r²SCAN predicts that amorphous Sn0.51Zn0.18In0.17Ga0.14O1.66 (remark: a learned potential made the glass) has a static dielectric constant of 14.2.

r2SCAN with HSE06's shift gives amorphous Ge0.08As0.5Se0.42 (remark: a learned potential made the glass; this method failed a lab check: Tauc gap, between like materials) a calculated Tauc gap of 1.27 eV.

r2SCAN+rVV10 gives amorphous Pb0.46W0.4Te0.14O1.94 (remark: a learned potential made the glass) a density of 7.135 g/cm³, a Young's modulus of 32.7 GPa, a mean coordination of the cations of 5.46, a mean bond length of 2.233 Å and a formation energy of -1.86 eV/atom.

r2SCAN with HSE06's shift predicts that amorphous silicon boron magnesium oxynitride (B/(Si+B+Mg) = 0.05, Mg/(Si+B+Mg) = 0.05, N/(N+O) = 0.74) (remark: a learned potential made the glass) has a calculated Tauc gap of 4.55 eV and a refractive index at 633 nm of 1.926.